With r²SCAN, we obtain for tetragonal yttrium zirconium carbide YZrC2 [P4/mmm] a formation energy from the elements of -0.5 eV atom⁻¹.